First-principles data

According to LDA+SOC, Zr₂TiGe (Cmcm) has an electronic density of states near the Fermi level (within about 0.2 eV) of 0.882 states/eV per atom. At the DFT (PBEsol) level, Lu2SbO2 (I4/mmm) shows a formation enthalpy of -2.7 eV per atom.